Simulation summary

The (0001) face of Be1 O1 (space group P6$_3$mc, hexagonal) (wurtzite (B4), asymmetric 21.9 Å slab, 1×1 cell, relaxed, cut between atomic planes spaced 1.65 Å, Be and O terminations on opposite faces) was studied in r2SCAN (remark: may depend on the slab's thickness), where its WF (on the side cut with Be outermost) equals 4.30 eV and its WF (on the side cut with O outermost) equals 7.76 eV.

Decohesion at a (100) layer of phosphorus atoms substituting for iron in Fe (space group Im$\bar{3}$m, cubic) (3.22 P atoms/nm² (1 per 4 primitive surface cells), charge-neutral supercell, cleaved between atomic layers 1.39 Å apart, P on the relaxed cleavage surface) was studied in PBEsol, where its WF (of the face with P) equals 3.88 eV.